Simulation summary

Hf1 O7 Sb2 [#15] by the study of doping limits (r²SCAN, against HSE06's band edges) → E_pin(p-type) − E_VBM 2.34 eV